Calculations on the (110) surface of Pt (space group I4/mmm) (11.9 Å film) with OFR2 (remark: doubtful: it includes the strain energy of another functional's geometry) yield a surface energy σ of 1.6 J/m². As measured, Pt (phase not stated) has a mean surface energy of 2.28 J/m² (at melting point).
With HISS, we obtain for the AgAl$_{4}$Ge$_{2}$La(10$\bar{1}$0) surface (space group R$\bar{3}$m, No. 166) (t$_{film}$ = 6.1 Å) (remark: doubtful: it includes the strain energy of another functional's geometry) a surface energy σ of 1.2 J/m².
Calculations on the Cu$_{5}$Ni(11$\bar{2}$0) surface (space group P$\bar{3}$m1, No. 164) (t$_{film}$ = 6.3 Å) with r2SCAN+rVV10 (remark: doubtful: it includes the strain energy of another functional's geometry) yield a surface energy σ of 2.3 J/m².
Calculations on the AgBaI$_{3}$(001) surface (space group C2/m, No. 12) (t$_{film}$ = 20.3 Å) with r2SCAN meta-GGA yield a surface energy σ of 0.2 J/m².
With GGA-PBEsol, we obtain for the (11-20) surface of InGeGaTe3 (space group P3m1) (4.2 Å film) a surface energy σ of 0.2 J/m².
With N12, we obtain for the La$_{2}$O$_{6}$SnSr(001) surface (space group P2$_{1}$/c, No. 14) (t$_{film}$ = 12.0 Å) (remark: doubtful: it includes the strain energy of another functional's geometry) a surface energy σ of 0.8 J/m².
Calculations on the AuCaPtSr(110) surface (space group F$\bar{4}$3m, No. 216) (t$_{film}$ = 7.6 Å) with r2SCAN+rVV10 (remark: doubtful: it includes the strain energy of another functional's geometry) yield a surface energy σ of 0.8 J/m².
With HSE06 hybrid DFT, we obtain for the AlIn$_{4}$N$_{5}$(100) surface (space group I$\bar{4}$m2, No. 119) (t$_{film}$ = 3.4 Å) (remark: doubtful: the cells may differ in a second way, such as a distortion that only some of them made, so their differences needn't come from the stated change) a surface energy σ of 0.9 J/m².
Calculations on the tellurium trioxide(10$\bar{1}$0) surface (space group R$\bar{3}$c, No. 167) (t$_{film}$ = 5.7 Å) with SevenNet-l3i5 (machine-learned potential) yield a surface energy σ of 0.9 J/m².
With vdW-DF-C09, we obtain for the Cd$_{4}$O$_{5}$Zn(11$\bar{2}$0) surface (space group R3m, No. 160) (t$_{film}$ = 5.2 Å) (remark: doubtful: it includes the strain energy of another functional's geometry) a surface energy σ of 1.1 J/m².
With r2SCAN meta-GGA, we obtain for the Fe$_{3}$MnPdPt(110) surface (space group Pmm2, No. 25) (t$_{film}$ = 4.3 Å) a surface energy σ of 1.8 J/m².
With PET-MAD-S 1.6 (machine-learned potential), we obtain for the Cu$_{2}$SnSr(11$\bar{2}$0) surface (space group R$\bar{3}$m, No. 166) (t$_{film}$ = 8.9 Å) a surface energy σ of 0.9 J/m².